Computed values

With r2SCAN+rVV10, we obtain for HfO2 (polar orthorhombic Pca2₁) doped with Gd on 6.25% of the cation sublattice and charge-balanced by vacancies on 1.56% of O sites ((001) film with ε_xx = ε_yy = 0% in the film plane, one Hf30Gd2O63 SQS supercell, homogeneous reversal via space group Pbcm, O atoms traversing the cation planes) (remark: this method missed its lab check; real films switch at far lower fields) a homogeneous-switching coercive field from the path's steepest slope, forward of 18.5 MV/cm and a homogeneous-switching coercive field from the path's steepest slope, backward of 18.1 MV/cm.